DFT results

Formula; Symmetry; Method; Result
CrTi2O5; Pmma; r2SCAN+U; "maximum local magnetic moment 2.87 μB; magnetization 0.00 T; min(E_non-FM) − EFM -186 meV per magnetic atom"
C4S4Cl2; P1; rev-vdW-DF2; computed energy gap 0.5 eV
Fe₃GaN₄; I4̄2m, tetragonal; r²SCAN; computed lowest direct bandgap 0.96 eV
Na2AgBr3; P4/nmm; HSE; computed lowest direct bandgap 4.32 eV
CoScF₆; R3̄, rhombohedral; PBE0; computed energy gap 4.9 eV
TiV₂Cl₆; C2/c, monoclinic; r2SCAN+rVV10; "D_calc 3.16 g/cm^3; formation energy with respect to competing phases 48 meV atom⁻¹; atomisation energy per atom 4.27 eV atom⁻¹"
ScCo₂Ga; Fm3̄m, cubic; r²SCAN; volume per atom 13 Å³ per atom
NiAlS₂; Cmmm, orthorhombic; r²SCAN; volume per atom 19 Å³ per atom